Computed values

Crystal	Symmetry	System	Functional	Remark	Result	measured
CsAg2Cl3	Immm	-	r2SCAN+rVV10	-	average volume per atom 27.5 A^3/atom	-
calcium ruthenium iridium oxide (Ca2RuIrO6)	C2/m, #12	-	DFT (r2SCAN)	-	computed bandgap 0.16 eV	-
iron boride (Fe5B3)	I4/mcm, #140	-	PBEsol+DMFT at 600 K with a fixed double counting	-	spectral weight on magnetic ions normalised to the total at the poorer edge of the DMFT energy gap, assigned 0 if there is no gap or a broad band sets it 0.00 %; mean persistent Fe moment (DMFT) 1.02 μ_B	-
Ti-V-W compound TiVW2	Fm-3m, #225	(110) surface	DFT (r2SCAN)	-	γ_surf 2.74 J/m^2	-
cesium manganese tin oxide (Cs2MnSn3O8)	R3m, #160	-	hybrid DFT (HSE06)	-	computed bandgap 2.16 eV	-
tantalum cobalt boride (TaCo2B2)	C2/m, #12	-	DFT (r2SCAN)	-	maximum local magnetic moment 1.15 μ_B; μ_0M 0.00 T; magnitude of the spin polarization at the Fermi level 0.00 %; energy of the lowest non-ferromagnetic order relative to the ferromagnetic state -23 meV per magnetic atom	-
tin vanadium oxide (SnVO4)	Cmmm, #65	-	r2SCAN+U	-	crystal density 5.91 g/cm3; energy relative to competing phases 27 meV/atom	-
β-ZrSi	Cmcm, #63	-	DFT (r2SCAN)	-	crystal density 5.62 g/cm3; energy relative to competing phases -103 meV/atom; cohesion energy 6.15 eV atom⁻¹; N(E_F) 0.24 per eV per atom	ZrSi (B27 orthorhombic, Pnma): density = 5.56 g/cm³
wurtzite LiBr	P63mc, #186	-	derived from diffusion Monte Carlo on cohesion (with LDA's fixed nodes) and from the RPA on formation and cohesion (on r2SCAN's orbitals)	-	RPA underbinding in the cohesive energy 0.23 eV atom⁻¹	-
CuBeGaSe3	Cm	(20-1) surface	DFT (r2SCAN)	-	γ_surf 0.56 J/m^2	-
half-Heusler TiPtSn	F-43m, #216	-	r2SCAN+rVV10	-	net spin moment 0.00 μB/atom	-
Al(IO3)3	P63, #173	-	DFT (r2SCAN)	-	average volume per atom 14.2 A^3/atom	-
zinc gallium aluminum telluride (ZnGaAlTe4)	I-4, #82	-	hybrid DFT (HSE06)	-	computed min. direct gap 2.04 eV	-
rubidium copper manganese selenide (RbCuMnSe2)	I-4m2, #119	-	hybrid DFT (HSE06)	-	computed bandgap 2.55 eV	-
CaB2C6	P6/mmm, #191	-	r2SCAN+rVV10	-	G-modulus 82 GPa; modulus of elasticity in tension 207 GPa	-
niobium chromium boride (Nb2CrB2)	P4/mbm, #127	-	DFT (r2SCAN)	-	crystal density 7.54 g/cm3; energy relative to competing phases 23 meV/atom; cohesion energy 6.40 eV atom⁻¹; N(E_F) 0.27 per eV per atom	-
C14 TiZn2	P63/mmc, #194	-	DFT (r2SCAN)	-	net spin moment 0.46 μB/atom	-
GaTiN2	P4/mmm	-	DFT (r2SCAN)	-	crystal density 6.27 g/cm3; energy relative to competing phases 397 meV/atom; cohesion energy 5.18 eV atom⁻¹; N(E_F) 0.33 per eV per atom	-
Cu2ZnGeTeS3	P1, #1	-	hybrid DFT (HSE06)	-	computed bandgap 1.52 eV	-
strontium magnesium fluoride (SrMgF4)	C2/c, #15	-	diffusion Monte Carlo on cohesion (with LDA's fixed nodes)	-	diffusion Monte Carlo cohesive energy 5.11 eV atom⁻¹	-
Ti-V-Pt compound Ti2VPt5	P4/mmm, #123	-	DFT (r2SCAN)	-	ΔE_f -0.77 eV atom⁻¹	-
calcium tungsten oxide (CaWO4)	P2/c, #13	-	G0W0 from HSE06	-	lowest direct QP gap from one-shot GW starting from HSE06 6.15 eV; minimum direct gap minus fundamental gap (G0W0 on HSE06) 0.14 eV	-
erbium iron fluoride (ErFeF6)	Fm-3m, #225	-	DFT (r2SCAN)	4f moments left out; the magnetic order is undecided	maximum local magnetic moment 4.07 μ_B; μ_0M 0.43 T; energy of the lowest non-ferromagnetic order relative to the ferromagnetic state -3 meV per magnetic atom	-
manganese zinc germanide (MnZnGe)	P4/nmm, #129	-	DFT (r2SCAN)	the magnetic order is undecided	maximum local magnetic moment 3.34 μ_B; μ_0M 0.00 T; magnitude of the spin polarization at the Fermi level 0.00 %; energy of the lowest non-ferromagnetic order relative to the ferromagnetic state -2 meV per magnetic atom	-